Computed values

| Compound | Symmetry | Case | Theory | Remark | Result | experiment |
|---|---|---|---|---|---|---|
| Hg2MgSe3 | Imm2 | H_{i} defect | DD-RSH-CAM | - | (0/+) defect level above the top of the valence band 1.33 eV; (0/+) defect level below the bottom of the conduction band 0.00 eV | - |
| Zn4Te3Se | P-43m | N on Se's site | HSE06 hybrid DFT | - | (-/0) defect level above the top of the valence band 0.08 eV; (-/0) defect level below the bottom of the conduction band 2.00 eV | - |
| ordered Mg0.75Zn0.25O(100) surface | Pm-3m | top layer Mg2O2, then MgZnO2, from the bulk band edges | HSE06 hybrid DFT | - | valence band maximum below the vacuum level 5.2 eV | - |
| Sn2Sc6O(110) surface | Fm-3m | top layer half a plane of Sc, then Sc2Sn2O | r2SCAN meta-GGA | - | surface relaxation Δz of the outer Sc atoms (relative to the slab center, outward positive) -0.07 Å | - |
| alpha-rhombohedral boron(10-14) surface | - | top layer B, then B | r2SCAN meta-GGA | - | direction-averaged surface stress (tensile positive) 0.6 N/m | - |
| NaRbS(001) surface | P4/nmm | top layer Rb, then S | r2SCAN+rVV10 | - | surface relaxation Δz of the outer Rb atoms (relative to the slab center, outward positive) -0.01 Å | - |
| CdGa4P4S | R3m | (01-120) surface, ending in CdGa4P4 over S, from the bulk band edges | HSE06 hybrid DFT | - | CBM depth below vacuum 3.4 eV | - |
| TiDyGe | P4/nmm | dilute P impurity | r2SCAN meta-GGA | it replaces Ge | dissolution enthalpy under solute-saturated conditions 0.09 eV; volume change of the host lattice -5.8 Å³ per solute atom | - |
| IrRhBaO6(10-10) surface | P312 | top layer Rh, then 2 O | r2SCAN meta-GGA | - | work function φ 5.2 eV | - |
| orthorhombic dimolybdenum carbide(010) surface | - | top layer Mo2C, then Mo2C | r2SCAN meta-GGA | - | work function φ 4.1 eV | Mo2C (phase not stated): work function 4.74 eV |
| SrLaBi2S6 | P21/c | (001) surface, ending in Bi (out of BiS) over S, S (out of BiS) and Sr, from the bulk band edges | r2SCAN+rVV10 | - | CBM depth below vacuum 3.2 eV | - |
| Be2GeSiP4 | I-4 | Li on Be's site, site 2c at 0 0.5 0.25 | HSE06 hybrid DFT | - | (-/0) defect level above the top of the valence band 0.06 eV; (-/0) defect level below the bottom of the conduction band 1.52 eV | - |